{"compound": "AgIn₂NiPd₂", "space_group": "P3m1", "method": "HSE", "remark": "without LO-TO splitting", "highest phonon wavenumber at q = 0 (without LO–TO splitting) [cm⁻¹]": 186}
{"compound": "CrMn₂O₆Zn", "space_group": "R3", "method": "GGA-PBEsol", "maximum spin magnetic moment on a single atom [μB]": 3.118}